First-principles data

| compound | symmetry | system | theory | energy difference ΔE with respect to the unstrained lattice [meV atom⁻¹] | average in-plane stress (tensile positive) [GPa] |
|---|---|---|---|---|---|
| ZnNi2O4 | Fd-3m | -1% biaxial strain in the (111) plane | CHGNet 0.3.0 (machine-learned potential) | 0.481 | -1.571 |
| CdAgPO4 | Cmcm | -1.5% biaxial strain in (001), no Poisson relaxation | GGA-PBE | 4.421 | -3.776 |